Computed values

Calculations on RbB2F7 in P1 with r²SCAN+rVV10 yield a calculated density of 2.84 g/cc, an energy relative to competing phases of 4 meV/atom and a crystal binding energy relative to isolated atoms of 5.14 eV/atom.

With LDA, we obtain for Ba2ZnH6 in Fm-3m a calculated density of 5.02 g/cc.

Calculations on Mn2IrPt in P4/mmm with PBE yield a calculated density of 14.77 g/cc, an energy relative to competing phases of 48 meV/atom, a crystal binding energy relative to isolated atoms of 5.52 eV/atom and a D(EF) of 0.76 per eV per atom.

With r2SCAN, we obtain for LaAgH3 in Pm-3m a calculated density of 6.80 g/cc, an energy relative to competing phases of 332 meV/atom, a crystal binding energy relative to isolated atoms of 2.98 eV/atom and a D(EF) of 0.30 per eV per atom.

Calculations on NaTlSb2S4 in C2 with r²SCAN+rVV10 yield a calculated density of 4.78 g/cc, an energy relative to competing phases of 41 meV/atom and a crystal binding energy relative to isolated atoms of 3.25 eV/atom.

With r²SCAN+rVV10, we obtain for PbNb6S8 in P-3 a calculated density of 6.26 g/cc, an energy relative to competing phases of -8 meV/atom, a crystal binding energy relative to isolated atoms of 5.79 eV/atom and a D(EF) of 0.15 per eV per atom.

Calculations on Mg3Hg2Sn in Pmma with PBEsol yield a calculated density of 7.68 g/cc and a D(EF) of 0.34 per eV per atom.

With r2SCAN, we obtain for K2LaAu2Se2 in R-3m a calculated density of 5.90 g/cc, an energy relative to competing phases of 53 meV/atom, a crystal binding energy relative to isolated atoms of 3.80 eV/atom and a D(EF) of 0.06 per eV per atom.

Calculations on orthorhombic PdS2 in Pbca with r²SCAN+rVV10 yield a calculated density of 4.95 g/cc, an energy relative to competing phases of -30 meV/atom and a crystal binding energy relative to isolated atoms of 3.88 eV/atom. Measurements on it find a density of 4.75 g/cm³.

Calculations on NbO2Cl2 in P-1 with r²SCAN+D4 yield a calculated density of 3.47 g/cc and an energy relative to competing phases of 25 meV/atom.

With r2SCAN, we obtain for Bi2TaO5F in Pca2_1 a calculated density of 9.47 g/cc, an energy relative to competing phases of -1 meV/atom and a crystal binding energy relative to isolated atoms of 5.33 eV/atom.

With r2SCAN, we obtain for NaReO3 in Pm-3m a calculated density of 7.54 g/cc, an energy relative to competing phases of 19 meV/atom, a crystal binding energy relative to isolated atoms of 5.28 eV/atom and a D(EF) of 0.30 per eV per atom.

With r2SCAN, we obtain for MgIrH4 in P4/mmm a calculated density of 6.84 g/cc, a crystal binding energy relative to isolated atoms of 2.96 eV/atom and a D(EF) of 0.192 per eV per atom.

With r2SCAN, we obtain for Ba2PbTeO6 in R-3 a calculated density of 7.21 g/cc, an energy relative to competing phases of -17 meV/atom and a crystal binding energy relative to isolated atoms of 4.73 eV/atom.

Calculations on cadmium silicon arsenide in Pna2_1 with r²SCAN+rVV10 yield a calculated density of 5.08 g/cc, an energy relative to competing phases of -44 meV/atom and a crystal binding energy relative to isolated atoms of 3.25 eV/atom. In the lab, CdSiAs2 (chalcopyrite, I-42d) shows a density of 5.12 g/cm³ (X-ray density, X-ray diffraction).

Calculations on ScCoC2 in Amm2 with r2SCAN yield a calculated density of 5.10 g/cc, an energy relative to competing phases of 2 meV/atom, a crystal binding energy relative to isolated atoms of 6.35 eV/atom and a D(EF) of 0.36 per eV per atom.

Calculations on Li3Au3GeBi2 in Imm2 with r2SCAN yield a calculated density of 9.58 g/cc, an energy relative to competing phases of 37 meV/atom, a crystal binding energy relative to isolated atoms of 2.96 eV/atom and a D(EF) of 0.34 per eV per atom.

Calculations on MgAgAs-type LuPtSb with r²SCAN+rVV10 yield a calculated density of 12.08 g/cc, an energy relative to competing phases of -206 meV/atom and a crystal binding energy relative to isolated atoms of 5.80 eV/atom.

Calculations on MgTi5Sb2O16 in Cmmm with r2SCAN yield a calculated density of 4.91 g/cc and a crystal binding energy relative to isolated atoms of 5.94 eV/atom.

Calculations on ScNiSi3 in Cmmm with r²SCAN+rVV10 yield a calculated density of 4.16 g/cc, an energy relative to competing phases of -26 meV/atom, a crystal binding energy relative to isolated atoms of 5.37 eV/atom and a D(EF) of 0.24 per eV per atom. Measurements on ScNiSi3 (Amm2) find a density of 4.09 g/cm³ (measured density).

Calculations on bismuth selenobromide in Pmn2_1 with r²SCAN+rVV10 yield a calculated density of 6.63 g/cc, an energy relative to competing phases of 39 meV/atom and a crystal binding energy relative to isolated atoms of 2.84 eV/atom. Experiment gives BiSeBr (Pnma) a density of 6.94 g/cm³ (298 K, X-ray).

Calculations on TaZn3 in Pm-3m with r2SCAN yield a calculated density of 10.67 g/cc, an energy relative to competing phases of 14 meV/atom, a crystal binding energy relative to isolated atoms of 3.20 eV/atom and a D(EF) of 0.29 per eV per atom.

With r2SCAN, we obtain for ThBeSn in I4_1md a calculated density of 8.81 g/cc, an energy relative to competing phases of -1 meV/atom, a crystal binding energy relative to isolated atoms of 4.80 eV/atom and a D(EF) of 0.08 per eV per atom.

With r2SCAN, we obtain for cesium hexafluorotantalate in R-3 a calculated density of 4.89 g/cc, an energy relative to competing phases of -64 meV/atom and a crystal binding energy relative to isolated atoms of 5.28 eV/atom.

With r2SCAN, we obtain for ScTi3CN3 in Pm-3m a calculated density of 5.02 g/cc, an energy relative to competing phases of 19 meV/atom, a crystal binding energy relative to isolated atoms of 6.78 eV/atom and a D(EF) of 0.31 per eV per atom.

With r2SCAN, we obtain for AuSb2 in Pa-3 a calculated density of 9.58 g/cc, an energy relative to competing phases of -48 meV/atom, a crystal binding energy relative to isolated atoms of 2.90 eV/atom and a D(EF) of 0.42 per eV per atom. As measured, AuSb2 (Pa-3) has a density of 9.98 g/cm³ (aurostibite, pyrite type, synthetic material).

Calculations on CaPtGe in Pnma with r2SCAN yield a calculated density of 8.69 g/cc, an energy relative to competing phases of -19 meV/atom, a crystal binding energy relative to isolated atoms of 4.86 eV/atom and a D(EF) of 0.41 per eV per atom.

Calculations on Ga4Al2O9 in C2/m with r2SCAN yield a calculated density of 5.25 g/cc, an energy relative to competing phases of 3 meV/atom and a crystal binding energy relative to isolated atoms of 5.43 eV/atom.

With r2SCAN, we obtain for La2TiO3S2 in Cm a calculated density of 4.79 g/cc.

With r²SCAN+rVV10, we obtain for Li2Ge2Te3 in R-3m a calculated density of 5.18 g/cc and a crystal binding energy relative to isolated atoms of 3.14 eV/atom.

With r2SCAN, we obtain for LiZn4P3 in Cm a calculated density of 4.38 g/cc, an energy relative to competing phases of 35 meV/atom and a crystal binding energy relative to isolated atoms of 2.59 eV/atom.

Calculations on CaSc2S4 in Pnma with r2SCAN yield a calculated density of 2.95 g/cc, an energy relative to competing phases of -5 meV/atom and a crystal binding energy relative to isolated atoms of 5.41 eV/atom.